First-principles data

the gas-phase dissociative electron attachment e⁻ + ZrHCl → ZrCl + H⁻ | r2SCAN-D4//ωB97X-D3(BJ) (remark: not checked against measurements; a ground state's spin is unsure) | thermochemical threshold at 0 K 2.29 eV
electron-impact ion-pair formation from gas-phase NbO$_2$F giving NbO$_2$⁺ and F⁻ | r2SCAN-D4//ωB97X-D3(BJ) (remark: not checked against measurements) | thermochemical threshold at 0 K 10.68 eV